Computed values

According to ωB97M-V//ωB97X-D3(BJ), the gas-phase ion-pair formation e⁻ + GeH3(NEtMe) → GeH2(NEtMe)⁺ + H⁻ + e⁻ (remark: not checked against measurements) has a thermochemical reaction threshold ΔE(0 K) of 8.94 eV.

According to r²SCAN+rVV10//rev-vdW-DF2, the reaction Rh(EtCp)(cod)(g) + 9/4 CH3CH2OH(g) → Rh(s) + 9/4 CH2CO(g) + 15/2 C2H4(g) (cod: 1,5-cyclooctadiene) (remark: this method missed its lab check, putting depositions too far uphill) has an electronic energy change of the reaction, ΔE of 8.27 eV, a free energy of reaction, ΔGr, at 200 °C and a partial pressure of 1 bar for each gas of 2.03 eV, a free energy of reaction, ΔGr, at 300 °C and a partial pressure of 1 bar for each gas of 0.89 eV and a free energy of reaction, ΔGr, at 400 °C and a partial pressure of 1 bar for each gas of -0.24 eV.

According to transition-state theory on rev-vdW-DF2//r²SCAN+rVV10, the reaction O-[C4H12NSi]* + MoCl5 → O-MoCl4* + [C4H12NSi]Cl at a full inhibitor layer of bis(dimethylamino)dimethylsilane (bound by SiMe2(NMe2)2 + H* → SiC4H12N* + C2H7N; 1.9 per nm²) on amorphous-like RuO2 layer on Ru(0001) with 3.8 surface OH per nm² (modelling Ru's native oxide) (10 Pa gas pressure, 1.57 nm² cell) (remark: not checked against measurements; a structure isn't fully relaxed; an upper limit; from a constrained structure, not a true saddle; its electronic state is in doubt; one patch of a glass that a learned potential made; the adsorbed precursor is ionized, so this holds only at about one per cell; the final products' energy is unknown; the true top may be higher; with estimated vibrations) has a log10 of the site-normalised net rate (s⁻¹) at 250 °C, parallel reactions not considered of -20.3, a log10 of the site-normalised net rate (s⁻¹) at 400 °C, parallel reactions not considered of -16.2 and a log10 of the site-normalised net rate (s⁻¹) at 550 °C, parallel reactions not considered of -13.6.

According to rev-vdW-DF2, an ordered monolayer of the amine C8H19N (R-NH2 → RNH2*, R = octyl) on bare Cu(111) (5.21 molecules per nm², 2 per cell) (remark: this kind of calculation missed its lab check; such tilts were far too large; not every molecule is bonded to the surface) has a mean θ_tilt (tail axis to surface normal) of 22.5 deg.

At the r²SCAN+rVV10//rev-vdW-DF2 level, the H2 adsorbate on Ni(111) (remark: the same calculation in rev-vdW-DF2 missed its lab check on binding energies) shows a ΔG of adsorption at 200 °C and a pressure of 10 Pa, harmonic adsorbate model of 0.57 eV, a ΔG of adsorption at 300 °C and a pressure of 10 Pa, harmonic adsorbate model of 0.76 eV and a ΔG of adsorption at 400 °C and a pressure of 10 Pa, harmonic adsorbate model of 0.94 eV.

At the r²SCAN+rVV10//PBE0-D3(BJ) level, the gas-phase reaction Ta2Cl10 → 2 TaCl5 (remark: not checked against measurements) shows a reaction enthalpy for dissociation at 298 K of 57.0 kJ/mol.

According to scalar-relativistic PBE0, a two-atom system of uncharged Kr and In in free space (lowest electronic state found, relative to the separated-atom limit) (remark: not checked against measurements) has an interatomic potential at 3.5 Å of 0.002 eV.

According to rev-vdW-DF2, an ordered monolayer of the thiol C7H8S (R-SH → RS* + ½ H2, R = benzyl) on bare Au(111) substrate (packing density 3.43 molecules/nm², 1 per supercell) (remark: this kind of calculation missed its lab check; without the metal adatoms that real thiolates bind; such changes were mostly too negative; without the herringbone reconstruction) has a work function shift ΔΦ on coating of -1.28 eV.

At the r²SCAN ΔSCF on r²SCAN+rVV10 geometries level, a C atom (bonded to H and 2 C, and to Ru of the surface) of intact adsorbed acetylacetone (enol) on pristine RuAl(110) (adsorbed at a surface density of 1.00 × 10¹⁴ per cm²) (remark: not checked against measurements) shows a core-level C 1s binding-energy shift (relative to C bonded to H and 2 C in gaseous Hacac, after adding the adsorbate-free surface's work function) of -1.12 eV, an initial-state part of the C 1s shift (relative to C bonded to H and 2 C in gaseous Hacac, after adding the adsorbate-free surface's work function) of 1.67 eV and a final-state (screening) part of the C 1s shift (relative to C bonded to H and 2 C in gaseous Hacac, after adding the adsorbate-free surface's work function) of -2.79 eV.

At the hybrid DFT (HSE06) level, O interstitial near the amorphous Al2O3/amorphous InGaZnO4 interface (on the a-InGaZnO4 side, 1.5 Å from interface 1, bonds: 1 O at charge +2, 1 Al and 1 Ga at charge -2) (remark: one site in one model; the defect moves or rebonds away from this site; its depth differs with its charge) shows a M_tot (spin) for charge state -2 of 0.00 μ_B, a nearest-neighbor distance of the O atom, to Al, charge state -2 of 1.723 angstrom and an atomic charge of O in the intrinsic atomic orbital basis, charge state -2 of -0.88 e.

At the HSE06 ΔSCF on r²SCAN+rVV10 geometries level, a C atom (in C4F6; bonded to 2 C and F) of reacted hexafluorobutadiene (turned into C5H3F6 (with CH3 from the slab, on Si)) on CH3-capped (101) facet of SiO2 in the α-cristobalite phase with 4.9 Si–CH3 bonds per nm² (adsorbed at a surface density of 0.61 × 10¹⁴ per cm²) (remark: its lab check passed, but had no case like this; other products may be lower) shows a C 1s core-level binding energy (CLBE, from the surface's pre-adsorption vacuum level, aligned to one measured peak) of 292.72 eV.

According to transition-state theory on r²SCAN+rVV10, the reaction Ru(dmpd)2 → C14H21Ru* + H* (by C-H scission, on the surface's metal atoms; Ru(dmpd)2 = bis(2,4-dimethylpentadienyl)ruthenium) on bare cubic TaN(100), distorted (10 Pa gas pressure, 1.54 nm² cell) (remark: this method missed its lab check on sticking probabilities; its electronic state is in doubt; other bonds change too; the ideal slab's distortion is peculiar to this cell) has a decadic logarithm of the reverse reaction rate constant, k in s⁻¹, at 250 °C of 3.4 and a log10 γ (γ = reaction probability per collision) at 250 °C of 0.0.

At the DFT-LDA level, rutile-structured TiO2 with Ti-site Hf substitution (3 in 8 f.u.) (Imm2, one SQS realization at zero stress, a ≤ b in the ideal rutile setting) (remark: not checked against measurements) shows an a of 4.658 angstrom, a lattice parameter b of 4.658 angstrom, a lattice parameter c of 3.024 angstrom, a unit-cell volume per formula unit (V/Z) of 32.80 Å³ and a maximum deviation of the cell angles from 90° of 0.7 deg.

According to PBE0-D3(BJ) on r²SCAN+rVV10 geometries, the reaction Ti-O + HF → Ti-F + H-O of one molecule with one Ti-O bond in amorphous TiO2 (at one 1.92 Å bond picked as typical, with the attacked Ti bonded to 6 O, and the leaving O to 3 Ti at angles of 97° and 155° to the bond) (remark: a learned potential made the glass) has a theoretical HOMO–LUMO gap at Γ of the initial molecule-free cell of 4.96 eV.

At the DFT (r2SCAN) level, an O atom (bonded to 1 In, 2 Ga and 1 Zn; to 1 In and 2 Ga without the defect; 2.45 Å from the defect) at interstitial H (charge -1; as H on metal; nearest metals In at 1.8 Å, Ga at 2.1 Å, Ga at 2.6 Å, Ga at 2.8 Å and Ga at 2.8 Å) in a-InGaZnO4 model prepared by cooling at 3 K/ps (remark: such values missed their lab check; a learned potential made the glass; usually not the lowest form at this charge; includes a lasting rearrangement of the glass) shows a ¹⁷O QCC (C_Q) of 2.81 MHz and an asymmetry parameter of the nuclear quadrupole interaction of 0.29.

At the DFT (r2SCAN) level, w-Al0.67Sc0.33N:B with B at 8.33% of cation sites ((0001) film, +2% epitaxial strain, one Al28Sc16B4N48 SQS supercell) (remark: not checked against measurements) shows a lattice constant a of 3.312 angstrom and a lattice constant c of 4.813 angstrom.

At the hybrid DFT (HSE06) level, a substitutional Ga impurity adjacent to a substitutional In impurity in silicon (Si) (charge -1, spin 1/2, about C3v symmetry, nucleus: Si with 4 Si at 2.35 to 2.36 Å, 3.65 Å from the atom with the most spin, mean of 3 alike) (remark: the isotropic part lacks core polarization) shows a ²⁹Si principal hyperfine coupling constant (smallest in magnitude) of -20.2 MHz, a ²⁹Si principal hyperfine coupling constant (intermediate in magnitude) of -21.0 MHz and a ²⁹Si HF tensor principal value Aii (largest in magnitude) of -32.2 MHz.

At the LAK on r²SCAN geometries level, an O atom (bonded to 2 In and 1 Zn; to 3 In and 1 Zn without the defect; 2.82 Å from the defect) at an O vacancy holding one H (charge +1; as H on metal; the missing O was bonded to 3 In and 1 Zn; nearest metals Zn at 1.8 Å, In at 2.1 Å, In at 2.5 Å, In at 2.6 Å and Zn at 3.6 Å) in amorphous In-Ga-Zn oxide (In:Ga:Zn = 3:1:2) (remark: such values missed their lab check; a learned potential made the glass) shows a ¹⁷O QCC (C_Q) of 4.51 MHz.

At the HSE06 ΔSCF on r²SCAN geometries level, an O atom (neighbours Ga at 1.82 Å (which has 4 O), In at 2.19 Å (6 O), In at 2.21 Å (6 O); 2.72 Å from the defect) at an O vacancy holding one H (charge +1; as H on metal; the missing O was bonded to 2 In and 1 Zn; nearest metals In at 2.1 Å, In at 2.1 Å, Zn at 2.2 Å, In at 3.2 Å and Zn at 3.2 Å) in a-InGaZnO (In:Ga:Zn = 5:1:3) (remark: not checked against measurements; a learned potential made the glass; without the cell's charged background, about 0.2 eV higher per unit of positive charge) shows a XPS chemical shift ΔEb of the O 1s level relative to its mean in the defect-free film of 0.23 eV.

According to rev-vdW-DF2, CH-covered Si-terminated IrSi(011) (cell axes b < a < c) (surface cell area 1.57 nm²) (remark: not checked against measurements; the surface itself rearranges; lies above a mixture of thinner and denser layers in rev-vdW-DF2) has an adlayer formation energy per adsorbate at 2.5/nm², with gaseous CH4 and H2 as reference states of 1.74 eV and an adlayer formation energy per adsorbate at 5.1/nm², with gaseous CH4 and H2 as reference states of 1.74 eV.

According to DFT (r2SCAN), an O atom (bonded to 1 In, 1 Ga and 1 Zn; to 1 In, 1 Ga and 2 Zn without the defect; 3.55 Å from the defect) at interstitial H (charge +1; as a hydroxyl; nearest metals Ga at 2.4 Å, Ga at 2.4 Å, Zn at 2.4 Å, Ga at 2.7 Å and Zn at 2.8 Å) in a-InGaZnO (In:Ga:Zn = 1:2:1) (remark: such values missed their lab check; a learned potential made the glass) has a ¹⁷O QCC (C_Q) of 4.32 MHz and an asymmetry parameter of the nuclear quadrupole interaction of 0.68.

According to B3LYP-D4/C-PCM with no outer waters, [Ge(C2H3O2)(OH)5]²⁻ in aqueous solution (octahedral, singlet, ligand bound by 1 carboxyl O; ligand, in any protonation state: acetate) has a highest vibrational wavenumber in the harmonic approximation of 3818 1/cm.

According to r²SCAN+rVV10, interstitial Ru in trigonal Te in P3121 (remark: this charge state isn't settled) has a Bader charge on Ru for defect charge state q = 0 of -0.11 e.

At the r²SCAN+rVV10 level, the reaction RuCp2 → Ru(C5H5)* + C5H5* (dissociative adsorption) on pristine TiN(100) surface (1.16 nm² surface cell) shows a change in the product's energy relative to the separated reactants on including ZPE of -0.07 eV.